formula  system  functional  remark  result
the aqueous cleavage of the W-O bond of WO2(OH)-OWO2OH (a cluster model of WO3) by Cl⁻  3 further explicit waters, etchant at 1 mol/L, a path on which the metal first binds the new group  ωB97M-V/SMD//B3LYP-D4  this method missed its lab check; includes the metal's uptake of water; the metal may hold too few waters; forms with a further bridge, which can be much lower, were left out  ΔE_elec of the reactant complex vs. separated reactants -84.2 kJ/mol; electronic energy change from the separated reactants to the first transition state (forming the W-Cl bond) -72.6 kJ/mol; electronic energy of the first intermediate (bond intact, new non-water ligand on the metal) relative to the separated reactants -113.2 kJ/mol; second-step (H transfer) transition-state electronic energy relative to the reactants at infinite separation -66.5 kJ/mol; relative electronic energy of intermediate 2 with the bond uncleaved and a new ligand other than water at the metal center (separated reactants = 0) -76.9 kJ/mol; ΔEel of the W–O bond-breaking transition state TS3 vs. separated reactants -62.1 kJ/mol
aqueous cleavage of the Si-N bond of Si(SiH3)(NH2)2-NHSiH3 (a cluster model of silicon-rich nitride) by HF  microsolvated by 3 extra waters, 1 mol/L etchant, associative route  ωB97M-V/SMD//B3LYP-D4  this method missed its lab check  ΔE_elec of the reactant complex vs. separated reactants -51.6 kJ/mol; electronic energy change from the separated reactants to the first transition state (forming the Si-F bond) -58.5 kJ/mol; electronic energy of INT1 (adduct) relative to the isolated reactants -117.2 kJ/mol; electronic energy of the transition state involving 2 hydrogen transfers (TS2) referenced to the infinitely separated reactants -63.8 kJ/mol; ΔE_elec of INT2 (adduct) vs. separated reactants -70.6 kJ/mol; third-transition-state electronic energy ΔE measured from the isolated reactants (Si–O bond making) -51.1 kJ/mol
aqueous cleavage of the Si-C bond of Si(OH)3-C≡CH (a cluster model of a low-k film, as made or after a plasma) by HF2⁻  microsolvated by 3 extra waters, 1 mol/L etchant, associative route  ωB97M-V/SMD//B3LYP-D4  this method missed its lab check  ΔE_elec of the reactant complex vs. separated reactants -61.0 kJ/mol; electronic energy change from the separated reactants to the first transition state (forming the Si-F bond) -18.3 kJ/mol; electronic energy of INT1 (adduct) relative to the isolated reactants -45.6 kJ/mol; second-step (Si–C bond scission) transition-state electronic energy relative to the reactants at infinite separation -12.3 kJ/mol; relative electronic energy of the second intermediate (bond cleaved, new group at the center, separated reactants set to zero) -27.2 kJ/mol; relative electronic energy of TS3 (transfer of 2 H, separated reactants = 0) -17.0 kJ/mol
Si-C bond-breaking step in wet etching of low-k SiCOH (modeled by the Si(OSiH3)3-CH3 cluster) by aqueous OH⁻  microsolvated by 3 extra waters, 1 mol/L etchant, associative route  ωB97M-V/SMD//B3LYP-D4  this method missed its lab check  ΔE_elec of the reactant complex vs. separated reactants -28.4 kJ/mol; electronic energy change from the separated reactants to the first transition state (forming the Si-O bond) -16.1 kJ/mol; electronic energy of the adduct intermediate relative to the separated reactants -63.1 kJ/mol; electronic energy of the second transition state (Si–C bond breaking with hydrogen transfer) with respect to the isolated reactants 61.7 kJ/mol; product complex (PC) electronic energy relative to infinitely separated reactants -161.8 kJ/mol